Simulation summary

| formula | space group | system | functional | carbon-13 contact hyperfine coupling [MHz] | ¹³C anisotropic hyperfine parameter b (A∥ = a + 2b) [MHz] | Voronoi spin population of the atom [electrons] |
|---|---|---|---|---|---|---|
| 4H-SiC | P63mc | Fe on Si's site, 4H polytype, charge 0, spin 2, on the hexagonal site of Si, about Cs symmetry, nucleus: C with 3 Si at 1.85 to 1.86 Å and 1 Fe at 1.98 Å, 1.98 Å from the atom with the most spin | PBEsol on HSE06 geometries | 4.30 | 3.85 | 0.184 |